Ti6Mn3Al2Tl (space group Cmmm) by DFT (PBEsol) => bulk elastic modulus 148 GPa
Sc3ZrCu2 (space group P4/mmm) by DFT (r2SCAN) => mean density of states in a window of roughly ±0.2 eV centred on EF 0.824 states/eV per atom
monoclinic InSbSeTe2 (space group C2/m, #12), +3% uniaxial strain along [010] by r2SCAN+D3(BJ) (remark: without LO-TO splitting) => top zone-centre optical mode 182 cm^-1
tetragonal GaZnHf4 (space group I422, #97) by DFT (r2SCAN) => cell volume per atom 19.4 Å3/atom
tetragonal Al3BN2P2 (space group P-4m2, #115), at 12 GPa by DFT (r2SCAN) (remark: without LO-TO splitting) => top zone-centre optical mode 777 cm^-1
Rb2NbCl6 (space group Fm-3m) by DFT (r2SCAN) => lattice parameter along the a axis 10.07 Å, theoretical density 3.100 g/cm³, average nearest-neighbor distance 2.672 Å [experiment: a = 10.046 Å (K2PtCl6 type)]
trigonal SnCdSeO6 (space group P312, #149) by DFT (r2SCAN) => E_f -1.15 eV atom⁻¹
tetragonal AlPd6Y (space group P4/mmm, #123) by DFT (PBEsol) => bulk elastic modulus 164 GPa